DFT results

[ωB97X-D3(BJ)] gaseous SeO2(OH)⁻, singlet, anion of: hydroxodioxoselenium: shortest centre–ligand Se–O bond distance = 1.633 Å, maximum centre-to-ligand Se–O distance = 1.852 Å, θ_min(O–Se–O) = 97 deg, widest O–Se–O angle = 110 deg
[ωB97X-D3(BJ)] gaseous Se(OH)(OiPr)⁺, doublet, cation of: hydroxo(isopropoxo)selenium (remark: the ion is at best metastable): shortest centre–ligand Se–O bond distance = 1.673 Å, maximum centre-to-ligand Se–O distance = 1.729 Å, oxygen–selenium–oxygen angle = 100 deg